DFT results

Task: estimate the r²SCAN result for the (01-12) surface of alpha-Al2O3 (R-3c).
Answer: surface energy σ 1.94 J/m^2
In experiments on Al2O3 (R-3c), the mean surface energy is 1 J/m² (from equilibrium with liquid nickel, sessile drop).